According to r²SCAN, an O atom (bonded to 3 In and 1 Zn; 3.48 Å from the defect) at interstitial H (charge -1; as a hydroxyl; nearest metals Zn at 2.4 Å, Ga at 2.6 Å, In at 2.6 Å, In at 2.7 Å and Ga at 2.9 Å) in a-InGaZnO$_{4}$ at a low density of 5.24 g/cm³ (remark: not checked against measurements; a learned potential made the glass; metals trap two of the electrons, and in HSE06 such forms are almost never as stable as charge +1; without the cell's charged background, about 0.2 eV higher per unit of positive charge; with the core hole its sign may differ) has an initial-state O 1s binding-energy shift (relative to its element's mean in the defect-free film) of -0.20 eV and an initial-state O 1s binding-energy shift (relative to the same atom without the defect) of -0.01 eV.

At the r²SCAN level, an O atom (bonded to 3 In and 1 Ga; 3.84 Å from the defect) at interstitial H (charge -1; as H on metal; nearest metals Ga at 1.7 Å, In at 1.9 Å, Zn at 2.2 Å, Ga at 3.0 Å and In at 3.4 Å) in a-InGaZnO (In:Ga:Zn = 3:1:2) (remark: not checked against measurements; a learned potential made the glass; the structure isn't a minimum in HSE06; usually not the lowest form at this charge; without the cell's charged background, about 0.2 eV higher per unit of positive charge; with the core hole its sign may differ) shows an initial-state O 1s binding-energy shift (relative to its element's mean in the defect-free film) of 0.20 eV and an initial-state O 1s binding-energy shift (relative to the same atom without the defect) of 0.02 eV.

At the r²SCAN level, an O atom (bonded to 3 In and 1 Ga; 2.90 Å from the defect) at interstitial H (charge -1; as a hydroxyl; nearest metals Ga at 2.4 Å, Ga at 2.5 Å, In at 2.7 Å, Ga at 2.8 Å and In at 3.0 Å) in amorphous In-Ga mixed oxide with a molar In-to-Ga ratio of 3:1 (remark: not checked against measurements; a learned potential made the glass; it may ionize in a larger cell; metals trap two of the electrons, and in HSE06 such forms are almost never as stable as charge +1; includes a lasting rearrangement of the glass; without the cell's charged background, about 0.2 eV higher per unit of positive charge; with the core hole its sign may differ) shows an initial-state O 1s binding-energy shift (relative to its element's mean in the defect-free film) of 0.02 eV and an initial-state O 1s binding-energy shift (relative to the same atom without the defect) of -0.27 eV.